Computed values

Compound, Symmetry, System, Method, Result
CdWN2, "P6_3/mmc, no. 194", "temperature: 300, grain: 50", Boltzmann equation in PBEsol, average phonon linewidth-to-frequency ratio at 300 K from the Boltzmann transport equation with PBEsol 0.53 %; ratio of off-diagonal to total phonon thermal conductivity at 300 K in a PBEsol BTE calculation 0.24 %
BeHgSn2As4, "I-42m, no. 121", temperature: 300, Boltzmann equation in PBEsol, average phonon linewidth-to-frequency ratio at 300 K from the Boltzmann transport equation with PBEsol 1.09 %; ratio of off-diagonal to total phonon thermal conductivity at 300 K in a PBEsol BTE calculation 1.10 %
Tl3AsSe3, "R3m, no. 160", temperature: 300, Boltzmann equation in PBEsol, average phonon linewidth-to-frequency ratio at 300 K from the Boltzmann transport equation with PBEsol 19.77 %
AgGaGe2Se6, "Cc, no. 9", temperature: 300, Boltzmann equation in PBEsol, average phonon linewidth-to-frequency ratio at 300 K from the Boltzmann transport equation with PBEsol 15.53 %
NiAsO3, P21/c, temperature: 300, Boltzmann equation in PBEsol, average phonon linewidth-to-frequency ratio at 300 K from the Boltzmann transport equation with PBEsol 3.26 %; ratio of off-diagonal to total phonon thermal conductivity at 300 K in a PBEsol BTE calculation 30.16 %
YMoO3, "Pnma, no. 62", temperature: 300, Boltzmann equation in PBEsol, average phonon linewidth-to-frequency ratio at 300 K from the Boltzmann transport equation with PBEsol 4.53 %; ratio of off-diagonal to total phonon thermal conductivity at 300 K in a PBEsol BTE calculation 19.46 %
Ba5Ga6O14, Cmc21, temperature: 300, Boltzmann equation in PBEsol, average phonon linewidth-to-frequency ratio at 300 K from the Boltzmann transport equation with PBEsol 3.80 %; ratio of off-diagonal to total phonon thermal conductivity at 300 K in a PBEsol BTE calculation 40.48 %